Q: What does r2SCAN meta-GGA give for monoclinic Au2KCs3P2 (space group Pm)?
A: The hole effective mass (harmonic mean over directions) is 1.289 m0.

Task: estimate the optB88-vdW result for rhombohedral Pt2HfS6 (space group R-3).
Answer: hole effective mass (harmonic mean over directions) 1.093 m0